Calculations on an O atom occupying a Ge lattice site in GeSi3 (P-4m2) (an ordered alloy) with DFT (r2SCAN) yield a minimum O–Si interatomic distance in charge state 0 of 1.68 Å, an off-centre displacement of the O atom at charge 0 of 1.17 Å, a minimum O–Si interatomic distance in charge state -1 of 1.68 Å and an off-centre displacement of the O atom at charge -1 of 1.23 Å.